Calculated properties

With PET-MAD-S 1.6 (machine-learned potential), we obtain for orthorhombic Zn4Se3Te (space group No. 38) a volume of 24.1 Å³ per atom.
With DFT (PBE), we obtain for rhombohedral LaYAl2O6 (lanthanum yttrium aluminum oxide) (space group No. 155) (remark: doubtful) a hole conductivity effective mass (directional harmonic mean) of 1.006 m₀.
With WC, we obtain for the (11-20) surface plane of hexagonal niobium monosulfide (NbS) (space group No. 187) (6.5 Å thick layer) an electron work function of 4.02 eV.
With SevenNet-l3i5 (machine-learned potential), we obtain for monoclinic Zr2SnGeO8 (space group No. 10) a formation energy per atom of -2.42 eV per atom.